Calculated properties

Formula	System	Theory	Remark	Total energy difference with respect to the Pca2_1 ferroelectric film [meV per formula unit]
ZrO<sub>2</sub> (polar orthorhombic Pca2₁) doped with Sr on 3.12% of the cation sublattice and charge-balanced by vacancies on 1.56% of O sites	lattice-matched to the polar phase's (001) plane under +2% biaxial strain, own minimum-energy orientation, cation disorder from a single Zr<sub>31</sub>SrO<sub>63</sub> SQS	LDA	not checked against measurements	-13.4
orthorhombic antipolar ZrO<sub>2</sub> (space group No. 61, Pbca) containing scandium on 6.25% of its cation sites and charge-balancing oxygen vacancies on 1.56% of its O sites	lattice-matched to the polar phase's (001) plane under +1% biaxial strain, own minimum-energy orientation, cation disorder from a single Zr<sub>30</sub>Sc<sub>2</sub>O<sub>63</sub> SQS	r2SCAN+rVV10	not checked against measurements	-13.8
orthorhombic antipolar Hf<sub>0.5</sub>Zr<sub>0.5</sub>O<sub>2</sub> (space group No. 61, Pbca) containing scandium on 6.25% of its cation sites and charge-balancing oxygen vacancies on 1.56% of its O sites	lattice-matched to the polar phase's (111) plane under +3% biaxial strain, own minimum-energy orientation, cation disorder from a single Hf<sub>15</sub>Zr<sub>15</sub>Sc<sub>2</sub>O<sub>63</sub> SQS	r²SCAN	not checked against measurements	5.2
Hf<sub>0.5</sub>Zr<sub>0.5</sub>O<sub>2</sub> in the tetragonal P42/nmc phase	lattice-matched to the polar phase's (111) plane under 0% biaxial strain, own minimum-energy orientation, cation disorder from a single Hf<sub>16</sub>Zr<sub>16</sub>O<sub>64</sub> SQS	r2SCAN+rVV10	this method missed its lab check	54.5